CH₃CHOH adsorbed on Rh(111) with a precoverage of 3.0 PF₃ nm⁻², periodic surface cell of 1.01 square nanometres; optB88-vdW//rev-vdW-DF2 (remark: the same calculation in rev-vdW-DF2 missed its lab check on clean surfaces); formation energy (against CH4(g), H2O(g) and H2(g)): 1.03 eV; change in adsorption energy from the clean surface (positive if weaker): -0.22 eV
an O vacancy near the interface of amorphous Al2O3 on bixbyite In2O3(001), 4.8 Å into the bixbyite In2O3 from interface 2, at a site bonded to 4 In, Fermi level at the VBM of bixbyite In2O3, against O2 molecules; DFT-HSE06 (remark: one site in one model; not checked against measurements); formation energy (charge 0): 3.86 eV
SiHI₂ adsorbed on the silicon-terminated (112) face of tetragonal MoSi₂ already covered with 8.1 chlorine atoms per square nanometer, periodic surface cell of 1.24 square nanometres; rev-vdW-DF2 (remark: this method missed its lab check on clean surfaces; the surface itself rearranges; the layer rearranges into a higher form than its reference, and a lower one may exist; the layer has a lower arrangement that the search missed; may include a further rebuilding of the surface); formation energy (against HI(g), SiH4(g) and H2(g)): -1.02 eV
substitutional Ta on an Hf site near the amorphous HfO₂/amorphous SiO₂ interface, 0.1 Å into the amorphous HfO2 from interface 2, at a site bonded to 7 O, Fermi level at the VBM of amorphous HfO2, against bcc Ta and hcp Hf; DFT-r2SCAN (remark: one site in one model; includes a wider rearrangement of the stack; not checked against measurements); formation energy (charge +1): -0.30 eV; formation energy (charge 0): 3.31 eV; formation energy (charge -1): 6.50 eV
Cu(dmap) adsorbed on Al/Cu-terminated θ-CuAl2(101), dmap: 1-dimethylamino-2-propoxide; r²SCAN+rVV10//rev-vdW-DF2 (remark: the same calculation in rev-vdW-DF2 missed its lab check); formation energy (against Cu(s), CH4(g), H2O(g), NH3(g) and H2(g)): 2.82 eV
CH2C(CH)CH2 adsorbed on Hf/N-terminated HfN(100); r²SCAN+rVV10//rev-vdW-DF2 (remark: the same calculation in rev-vdW-DF2 missed its lab check); formation energy (against CH4(g) and H2(g)): 3.52 eV
interstitial O near the interface of amorphous HfO2 on monolayer WSe2, 0.2 Å into the monolayer WSe2 from interface 1, bonded to 1 Hf + 1 Se at charge 0, bonded to 3 Hf at charge -2, Fermi level at the VBM of monolayer WSe2, against O2 molecules; HSE06+D3(BJ) (remark: one site in one model; not checked against measurements); formation energy (charge 0): -0.86 eV; formation energy (charge -1): 0.29 eV
an O vacancy near the interface of SiO2 on GaN(1-100), 1.5 Å into the amorphous SiO2 from interface 1, at a site bonded to 2 Si, Fermi level at the VBM of GaN, against O2 molecules; HISS (remark: one site in one model; not checked against measurements); formation energy (charge 0): 5.48 eV
amorphous indium zinc oxide (1:2 In:Zn) with one O replaced by N, on an O site originally bonded to Zn (1.94 Å), In (2.17 Å), In (2.17 Å), Zn (2.32 Å), EF at the CBM, referenced to ½N₂ and ½O₂; DFT-r2SCAN (remark: a learned potential made the glass; not checked against measurements, and a related check on crystals missed; one site in one model; includes a lasting rearrangement of the glass); formation energy (charge +1): 5.43 eV; formation energy (charge -1): 4.47 eV
near-interface Hf_Si in the HfO₂/Si(001) system, 2.7 Å into the Si from interface 2, the lower (001) face of Si against HfO2, at a site bonded to 4 Si, Fermi level at the VBM of Si, against hcp Hf and Si; DFT-HSE06 (remark: one site in one model; includes a wider rearrangement of the stack; its depth differs with its charge; a hybrid's energy for a metal is a doubtful reference; not checked against measurements); formation energy (charge +2): 2.33 eV
atomic H on CH₃-precovered (7.5 nm⁻²) Al/Ni-terminated NiAl(110), periodic surface cell of 0.94 square nanometres; optB88-vdW//rev-vdW-DF2 (remark: the same calculation in rev-vdW-DF2 missed its lab check on clean surfaces; the layer rearranges into a lower form than its reference); formation energy (against H2(g)): -0.29 eV; change in adsorption energy from the clean surface (positive if weaker): -0.04 eV
O interstitial near the amorphous HfO₂/amorphous In₂O₃ interface, in a-HfO₂, 2.5 Å from interface 1, nearest neighbours 2 Hf + 1 O (q = +2) and 3 Hf (q = -2), EF at the top of the a-In₂O₃ valence band, vs. O₂ molecules; DFT-HSE06 (remark: one site in one model; the defect moves or rebonds away from this site; not checked against measurements); formation energy (charge -1): 2.62 eV
cyclo[C(CH₂CH₃)(SiCl₂)CHCHCHCH] adsorbed on Ni/Si-terminated NiSi(010) (axes b < a < c); optB88-vdW//rev-vdW-DF2 (remark: the same calculation in rev-vdW-DF2 missed its lab check); formation energy (against CH4(g), SiH4(g), HCl(g) and H2(g)): 2.62 eV
cyclo-C(O)CCH₂CH₂CHCCH₂CH₂ adsorbed on Pt(111); rev-vdW-DF2 (remark: this method missed its lab check); formation energy (against H2O(g), CH4(g) and H2(g)): 7.66 eV
atomic H adsorbate on the Si termination of Mo₃Si(110) after preadsorption of I to an areal density of 5.9 atoms/nm², periodic surface cell of 1.35 square nanometres; optB88-vdW//rev-vdW-DF2 (remark: the same calculation in rev-vdW-DF2 missed its lab check on clean surfaces); formation energy (against H2(g)): 0.02 eV; change in adsorption energy from the clean surface (positive if weaker): 0.05 eV
Si vacancy near the interface of a SiO₂ layer on 4H-SiC(112̄0), 0.7 Å into the 4H-SiC from interface 1, at a site bonded to 3 C + 1 O, Fermi level at the VBM of 4H-SiC, against Si; DFT-HSE06 (remark: one site in one model; the defect moves or rebonds away from this site; includes a wider rearrangement of the stack; not checked against measurements); formation energy (charge +2): 1.11 eV; formation energy (charge +1): 2.54 eV; formation energy (charge 0): 5.62 eV
an interstitial N2 molecule in amorphous In-Ga oxide (In:Ga = 2:1), at a site beside a void where it rests at charge 0 as an N2 molecule, with N bonded to In at 2.45 Å, and N bonded to no metal, Fermi level at the conduction band minimum, against N2 gas; DFT-HSE06 (remark: a learned potential made the glass; not checked against measurements; without dispersion; one site in one model); formation energy (charge 0): 1.04 eV
CH₂NH₂ adsorbate on Al/Cu-terminated η2-CuAl(001) slab (axes b < c < a); optB88-vdW//rev-vdW-DF2 (remark: the same calculation in rev-vdW-DF2 missed its lab check); formation energy (against CH4(g), NH3(g) and H2(g)): -0.29 eV
CoH(PF₃)₂(ads) on CoSi₂(110) with Co/Si termination; r²SCAN+rVV10//rev-vdW-DF2 (remark: the same calculation in rev-vdW-DF2 missed its lab check); formation energy (against Co(s), HF(g), PH3(g) and H2(g)): -5.97 eV
CH₂CH₂OH adsorbed on the MeCp-precovered Ru(0001) surface (1.9 MeCp/nm²), periodic surface cell of 1.59 square nanometres; rev-vdW-DF2 (remark: this method missed its lab check on clean surfaces); formation energy (against CH4(g), H2O(g) and H2(g)): 1.46 eV
SiHI₂ adsorbed on CsCl-type RuSi(110), Ru/Si termination, O precoverage 12.3 nm⁻², periodic surface cell of 0.97 square nanometres; r²SCAN+rVV10//rev-vdW-DF2 (remark: the same calculation in rev-vdW-DF2 missed its lab check on clean surfaces; the surface itself rearranges; the layer rearranges into a lower form than its reference; the search may have missed a lower arrangement of the layer; may include a further rebuilding of the surface); formation energy (against HI(g), SiH4(g) and H2(g)): -1.91 eV; change in adsorption energy from the clean surface (positive if weaker): 1.73 eV
interstitial molecular O₂ in amorphous indium zinc oxide (In:Zn = 1:5), at a site beside a void where it rests at charge 0 as a triplet O₂ molecule, O–Zn bonds of 2.26 Å and 2.24 Å, Fermi level at the conduction band minimum, against O₂ gas; HISS (remark: a learned potential made the glass; not checked against measurements, and a related check on crystals missed; without dispersion; one site in one model); formation energy (charge -1): -0.29 eV; formation energy (charge -2): -1.00 eV
amorphous indium gallium zinc oxide (In:Ga:Zn = 2:3:1 in atomic ratio) with interstitial oxygen, where, in charge state 0, a peroxide bond joins an O with 2.11 and 2.17 Å bonds to In and an O with 2.12 and 2.12 Å bonds to In, EF at the conduction band bottom, referenced to half the energy of O₂; DD-PBE0 (remark: a learned potential made the glass; not checked against measurements, and a related check on crystals missed; one site in one model; includes a lasting rearrangement of the glass); formation energy (charge -2): -2.16 eV
NH₂ adsorbed on Mo(321) with a precoverage of 2.7 CH₂CHCH₂ nm⁻², periodic surface cell of 1.11 square nanometres; r²SCAN+rVV10//rev-vdW-DF2 (remark: the same calculation in rev-vdW-DF2 missed its lab check on clean surfaces); formation energy (against NH3(g) and H2(g)): -1.46 eV; change in adsorption energy from the clean surface (positive if weaker): 0.41 eV